Calculated properties

tetragonal cesium lithium thallium chloride (CsLi2TlCl4) (I422) by r2SCAN meta-GGA => energy of formation -1.8 eV per atom
tetragonal magnesium vanadium oxide (Mg4VO5) (I4/m) by r2SCAN+U => energy of formation -2.9 eV per atom
Ce2GdSi6 (P6/mmm) by r2SCAN meta-GGA => energy of formation -0.6 eV per atom
tetragonal CoSr3ON2 (P4/mmm) by r2SCAN meta-GGA => energy of formation -1.3 eV per atom